GGA-PBEsol run on alpha-cristobalite SiO2, under 1.5 GPa finished: relative volume change = -9.713 %
GGA-PBEsol run on Ni5Cu3Al4 [P3m1], at 20 GPa finished: relative volume change = -8.954 %
GGA-PBEsol run on Ti3CaSr2O9 [P4/mmm], under 4.5 GPa finished: relative volume change = -2.267 %
GGA-PBEsol run on PbAgAs [P4_2/mmc], under 3 GPa finished: relative volume change = -5.977 %
r2SCAN+D3(BJ) run on H4ScNF4 [I4/mcm], under 4 GPa finished: relative volume change = -7.198 %
rVV10 run on RuPBr [P-6m2], under 0.5 GPa finished: relative volume change = -4.620 %
GGA-PBE run on ordered CdSn0.5Ge0.5O3 [R3], under 16 GPa finished: relative volume change = -8.121 %
GGA-PBE run on TiPbCu2O4 [I-4m2], under 20 GPa finished: relative volume change = -12.53 %
GGA-PBEsol run on CuAgS [P4/nmm], under 8 GPa finished: relative volume change = -6.436 %
PBE+D3(BJ) run on 1T-SnSe2 [P-3m1], under 4 GPa finished: relative volume change = -8.569 %
GGA-PBEsol run on PdIrGe [P63/mmc], at 16 GPa finished: relative volume change = -5.707 %
GGA-PBEsol run on SrSc2PbO6 [P4/mmm], at 9 GPa finished: relative volume change = -5.973 %
GGA-PBE run on ordered In0.5Al0.5As0.5Sb0.5 [R3m], under 0.5 GPa finished: relative volume change = -1.003 %
GGA-PBEsol run on Ag4Sc [I4/m], under 2 GPa finished: relative volume change = -1.691 %
r²SCAN run on Rh2YSi2 [I4/mmm], under 2 GPa finished: relative volume change = -1.172 %
rev-vdW-DF2 run on CdSnS2 [P4mm], at 0.5 GPa finished: relative volume change = -2.105 %
GGA-PBEsol run on CaCNSb [R3m], under 1.5 GPa finished: relative volume change = -4.912 %
PBE+D3(BJ) run on In2AgAu2 [P3m1], under 6 GPa finished: relative volume change = -6.709 %
GGA-PBE run on Ba2N [R-3m], at 2 GPa finished: relative volume change = -8.681 %
GGA-PBEsol run on SnCSi2O8 [P3m1], under 4.5 GPa finished: relative volume change = -3.002 %
rev-vdW-DF2 run on Ge2BiGaS5 [P3m1], under 6 GPa finished: relative volume change = -9.391 %
r²SCAN run on SnCd4S3Te2 [I4mm], under 1 GPa finished: relative volume change = -1.859 %
GGA-PBEsol run on ordered Sn1.5Si3.5C [P3m1], under 8 GPa finished: relative volume change = -8.741 %
GGA-PBEsol run on Sn3Sb4 [P6_3/m], under 1.5 GPa (remark: doubtful: the cell's symmetry or starting geometry may have kept it from a lower structure) finished: relative volume change = -2.510 %